Simulation summary

CsCNSe (Pnma) by RPBE (remark: doubtful: it includes the strain energy of another functional's geometry) → formation energy per atom -0.34 eV per atom